HSE run on Si dangling bond (backed by three O) with added H near the interface of nitrided SiO2 on Si(001), in the amorphous SiO2, 5.9 Å away from interface 1 (remark: one site in one model) finished: net spin moment (charge state 0) = 0.00 μB
HSE run on Cl substituting for S in free-standing monolayer 1T-ZrS2 (remark: such sites, shapes and spins missed their lab check) finished: net spin moment (charge +1) = 0.0 μB, distance from the Cl atom to its nearest neighbour, Zr (charge +1) = 2.73 Å, Bader charge of the Cl atom (charge +1) = -0.72 e
HSE run on missing O atom near the SiO2-on-Si3N4 interface, 4.1 Å from interface 2 in a-SiO2, coordinated by 2 Si (remark: one site in one model) finished: net spin moment (charge state +1) = 1 μB, shortest distance across the vacancy, Si-Si (charge state +1) = 5.04 Å, largest Hirshfeld spin of one atom, on Si (charge state +1) = 0.71 μB
HSE run on C_Se in free-standing monolayer GaSe (remark: such sites, shapes and spins missed their lab check) finished: net spin moment (charge 0) = 0.0 μB, distance from the C atom to its nearest neighbour, Ga (charge 0) = 1.91 Å, Bader charge of the C atom (charge 0) = -1.50 e, net spin moment (charge -1) = 1 μB, distance from the C atom to its nearest neighbour, Ga (charge -1) = 1.96 Å, Bader charge of the C atom (charge -1) = -1.25 e
r²SCAN run on an extra Al atom in amorphous SiOₓ with x = 1.5, charge 0, mean over cells (remark: the glass is a bond-switching model) finished: net spin moment (at the transition state of migration) = 1 μB, distance from Al to its nearest atom (at the transition state of migration) = 2.17 Å, strain energy of the glass (at the transition state of migration) = 0.72 eV
HSE run on H interstitial near the o-HfO2(100)/a-SiO2 interface, amorphous SiO2 layer, 0.8 Å away from interface 2, bonded to 1 oxygen when the charge is +1 and to 2 hafnium when it is -1 (remark: one site in one model) finished: net spin moment (charge state +1) = 0.00 μB, length of the H atom's shortest bond, to O (charge state +1) = 0.964 Å, intrinsic atomic orbital (IAO) charge of the H atom (charge state +1) = 0.43 e
HSE run on isolated ruthenium adatom on an unsupported 2H-MoS2 monolayer (remark: such sites, shapes and spins missed their lab check) finished: net spin moment (charge +1) = 3 μB, distance from the Ru atom to its nearest neighbour, S (charge +1) = 2.36 Å, height of the Ru atom above the sheet's outer atomic plane (charge +1) = 1.44 Å, Bader charge of the Ru atom (charge +1) = 0.60 e, net spin moment (charge 0) = 2 μB, distance from the Ru atom to its nearest neighbour, S (charge 0) = 2.26 Å
HSE run on Ge_Ga-H complex near the a-Al2O3/a-InGa3Zn2O8 interface, in the amorphous InGa3Zn2O8, 2.1 Å away from interface 1 (remark: one site in one model) finished: net spin moment (charge state +1) = 1 μB, largest Hirshfeld spin of one atom, on Ge (charge state +1) = 0.44 μB
HSE run on interstitial H near the interface of amorphous HfO2 on amorphous InGaZnO4, 5.8 Å into the amorphous InGaZnO4 from interface 1, bonded to 1 O at charge +1, bonded to 1 Ga + 1 In + 1 Zn at charge -1 (remark: one site in one model) finished: net spin moment (charge state +1) = 0.00 μB, length of the H atom's shortest bond, to O (charge state +1) = 0.973 Å, intrinsic atomic orbital (IAO) charge of the H atom (charge state +1) = 0.37 e
HSE run on O vacancy with added N near the amorphous HfO2/amorphous InGa3Zn2O8 interface, in the amorphous InGa3Zn2O8, 6.3 Å away from interface 1 (remark: one site in one model) finished: net spin moment (charge state -1) = 0.00 μB, length of the N atom's shortest bond, to Ga (charge state -1) = 1.863 Å, intrinsic atomic orbital (IAO) charge of the N atom (charge state -1) = -1.05 e
HSE run on O vacancy with added N near the amorphous Al2O3/amorphous InGaZnO4 interface, in the amorphous InGaZnO4, 0.7 Å away from interface 2 (remark: one site in one model) finished: net spin moment (charge state 0) = 1 μB, length of the N atom's shortest bond, to Al (charge state 0) = 1.827 Å, intrinsic atomic orbital (IAO) charge of the N atom (charge state 0) = -0.70 e, largest Hirshfeld spin of one atom, on N (charge state 0) = 0.75 μB
HSE run on near-interface W_In after H addition in a stack of amorphous Al2O3 on (001)-oriented bixbyite In2O3, depth into In2O3 (bixbyite) from interface 1: 0.9 Å (remark: one site in one model; the passivant doesn't stay bonded at the defect; its depth differs with its charge) finished: net spin moment (charge state +2) = 2 μB, largest Hirshfeld spin of one atom, on W (charge state +2) = 1.51 μB
HSE run on an O vacancy near the interface of HfO2/SiO2 on Si(001), 2.2 Å into the amorphous SiO2 from interface 4, the lower (001) face of Si against SiO2, at a site bonded to 2 Si (remark: one site in one model) finished: net spin moment (charge state +1) = 1 μB, shortest distance across the vacancy, Si-Si (charge state +1) = 3.13 Å, largest Hirshfeld spin of one atom, on Si (charge state +1) = 0.63 μB
HSE run on an adatom of Ti on free-standing monolayer GeS (puckered) (remark: the same atoms are lower as another defect; such sites, shapes and spins missed their lab check) finished: net spin moment (charge +2) = 2 μB, distance from the Ti atom to its nearest neighbour, S (charge +2) = 2.44 Å, height of the Ti atom above the sheet's outer atomic plane (charge +2) = 0.54 Å, Bader charge of the Ti atom (charge +2) = 1.36 e, net spin moment (charge +1) = 1 μB, distance from the Ti atom to its nearest neighbour, S (charge +1) = 2.26 Å
HSE run on C interstitial at SiO2/4H-SiC interfaces on the two polar faces, 2.4 Å into the 4H-SiC from interface 2, the C face, (000-1), of 4H-SiC against SiO2, bonded to 2 C at charge +2, bonded to 2 C + 2 Si at charge -2 (remark: one site in one model) finished: net spin moment (charge state -1) = 1 μB, length of the C atom's shortest bond, to C (charge state -1) = 1.47 Å, intrinsic atomic orbital (IAO) charge of the C atom (charge state -1) = -0.49 e, largest Hirshfeld spin of one atom, on C (charge state -1) = 0.32 μB
HSE run on missing O atom near the interface of amorphous HfO2 with amorphous Al2O3, 3.1 Å from interface 2 in a-Al2O3, coordinated by 3 Al (remark: one site in one model) finished: net spin moment (charge state 0) = 0.00 μB, shortest distance across the vacancy, Al-Al (charge state 0) = 2.58 Å
rev-vdW-DF2 run on one H2 molecule on free-standing pristine monolayer 1H-TaS2, at its physisorption site (remark: the molecule can also react with the sheet) finished: net spin moment = 0.00 μB
HSE run on an O vacancy with 2 N in place of 2 O beside it near the interface of amorphous HfO2 on amorphous In2O3, 0.6 Å into the amorphous In2O3 from interface 1 (remark: one site in one model; the defect moves or rebonds away from this site) finished: net spin moment (charge state +3) = 1 μB, largest Hirshfeld spin of one atom, on N (charge state +3) = 0.49 μB
HSE run on vacancy on an inner site of S in free-standing monolayer TiS3 (remark: the same atoms are lower as another defect; the spin is unsure; a carrier spreads over the cell; such sites, shapes and spins missed their lab check) finished: net spin moment (charge 0) = 2 μB
HSE run on N-site I substitutional in a freestanding hexagonal BN sheet (remark: such sites, shapes and spins missed their lab check) finished: net spin moment (charge 0) = 0.0 μB, distance from the I atom to its nearest neighbour, B (charge 0) = 2.23 Å, Bader charge of the I atom (charge 0) = -0.39 e, net spin moment (charge -1) = 1 μB, distance from the I atom to its nearest neighbour, B (charge -1) = 2.36 Å, Bader charge of the I atom (charge -1) = -0.54 e
HSE run on an O vacancy with added 2 H near the interface of orthorhombic Hf0.5Zr0.5O2(100) on amorphous SiO2, 0.7 Å into the orthorhombic Hf0.5Zr0.5O2 from interface 1 (remark: one site in one model; the passivant doesn't stay bonded at the defect; its depth differs with its charge) finished: net spin moment (charge state +4) = 0.00 μB
HSE run on freestanding β-phase ZrNCl monolayer with one Cl atom replaced by N (remark: such sites, shapes and spins missed their lab check) finished: net spin moment (charge +2) = 0.0 μB, net spin moment (charge +1) = 1 μB, net spin moment (charge 0) = 0.0 μB, net spin moment (charge -1) = 1 μB, net spin moment (charge -2) = 0.0 μB
HSE run on silicon dangling bond back-bonded to one silicon and two germanium atoms near the interface of HfO2/SiO2 on Si0.75Ge0.25(001) biaxially strained to match silicon, d = 0.6 Å from interface 4 into Si0.75Ge0.25, lower Si0.75Ge0.25(001)/SiO2 interface (remark: one site in one model) finished: net spin moment (charge state 0) = 1 μB, length of the Si atom's shortest bond, to Ge (charge state 0) = 2.363 Å, intrinsic atomic orbital (IAO) charge of the Si atom (charge state 0) = -0.01 e, largest Hirshfeld spin of one atom, on Si (charge state 0) = 0.55 μB
r²SCAN run on an extra In atom in amorphous SiOₓ with x = 1.5, charge +1, mean over cells (remark: the glass is a bond-switching model) finished: net spin moment (at the start of migration) = 0 μB, distance from In to its nearest atom (at the start of migration) = 2.71 Å, strain energy of the glass (at the start of migration) = 0.24 eV
HSE run on N dangling bond (backed by two Ga and one Al) with S in place of the N near the interface of Al2O3 on Al0.25Ga0.75N(0001), 1.3 Å inside Al0.25Ga0.75N from interface 2, Al2O3/Al0.25Ga0.75N on the (000-1) N face (remark: one site in one model) finished: net spin moment (charge state 0) = 0.00 μB, length of the S atom's shortest bond, to Al (charge state 0) = 2.236 Å, intrinsic atomic orbital (IAO) charge of the S atom (charge state 0) = -0.23 e
HSE run on N vacancy near the Si3N4/polar-GaN interfaces, Si3N4/GaN interface #2 (N-polar, (000-1)), 4.0 Å on the amorphous Si3N4 side, bonded to 3 Si (remark: one site in one model) finished: net spin moment (charge state +3) = 0.00 μB, shortest distance across the vacancy, Si-Si (charge state +3) = 2.96 Å
HSE run on isolated iron adatom on an unsupported 2H-WSe2 monolayer (remark: such sites, shapes and spins missed their lab check) finished: net spin moment (charge +1) = 3 μB, distance from the Fe atom to its nearest neighbour, Se (charge +1) = 2.43 Å, height of the Fe atom above the sheet's outer atomic plane (charge +1) = 1.45 Å, Bader charge of the Fe atom (charge +1) = 0.68 e, net spin moment (charge 0) = 4 μB, distance from the Fe atom to its nearest neighbour, Se (charge 0) = 2.51 Å
HSE run on Ni on Pt's site in free-standing monolayer 1T-PtSe2 (remark: such sites, shapes and spins missed their lab check) finished: net spin moment (charge 0) = 0.0 μB, distance from the Ni atom to its nearest neighbour, Se (charge 0) = 2.40 Å, Bader charge of the Ni atom (charge 0) = 0.48 e, net spin moment (charge -1) = 1 μB, distance from the Ni atom to its nearest neighbour, Se (charge -1) = 2.41 Å, Bader charge of the Ni atom (charge -1) = 0.63 e
HSE run on oxygen interstitial close to the amorphous HfO2/amorphous InGaZn4O7 interface, 2.8 Å into the amorphous InGaZn4O7 from interface 1, bonded to 1 In + 1 O + 1 Zn at charge +1, bonded to 1 Ga + 3 Zn at charge -2 (remark: one site in one model; the defect moves or rebonds away from this site; its depth differs with its charge) finished: net spin moment (charge state -1) = 1 μB, length of the O atom's shortest bond, to Ga (charge state -1) = 1.793 Å, intrinsic atomic orbital (IAO) charge of the O atom (charge state -1) = -1.14 e, largest Hirshfeld spin of one atom, on O (charge state -1) = 0.77 μB
HSE run on trivalent silicon center bonded to two Si and one Ge near the boundary between nitrided SiO2 and Si0.75Ge0.25(110) biaxially strained to match silicon, 0.7 Å from interface 1 on the Si0.75Ge0.25 side (remark: one site in one model) finished: net spin moment (charge state -1) = 0.00 μB, length of the Si atom's shortest bond, to Si (charge state -1) = 2.343 Å, intrinsic atomic orbital (IAO) charge of the Si atom (charge state -1) = -0.29 e
r²SCAN+rVV10 run on single Sb atom on suspended single-layer 1T-PtSe2 with one V_Se in the top face, saddle-point geometry for through-sheet diffusion finished: net spin moment = 1 μB
HSE run on F-for-Se substitution in a freestanding 2H-phase MoSe2 monolayer (remark: the spin is unsure; may be a broken-symmetry spin state; such sites, shapes and spins missed their lab check) finished: net spin moment (charge -1) = 2 μB